First-principles data

r2SCAN meta-GGA predicts that N at the Σ7 (21-30)[0001] symmetric tilt grain boundary in hcp Ru (most stable site, one solute atom per 0.61 nm²) has a shortest N-Ru distance from the solute of 1.93 Å, a Bader charge of the N solute of -1.04 e and a Voronoi volume of the N solute of 10.3 Å³.